Cd3ZnS4 (Cm)
functional: DFT-PBEsol
harmonic average of the effective mass of holes over crystal directions: 0.344 m_0

orthorhombic Ge₂N₂O (#36)
functional: DFT-PBEsol
harmonic average of the effective mass of holes over crystal directions: 1.460 m_0

monoclinic Hf₂ZrSSe₅ (#8)
functional: PBE+D3(BJ)
remark: doubtful: the gap is so narrow that the bands may be inverted
harmonic average of the effective mass of holes over crystal directions: 0.289 m_0

trigonal MgCdSe₂ (#156)
functional: DFT-PBE
harmonic average of the effective mass of holes over crystal directions: 0.363 m_0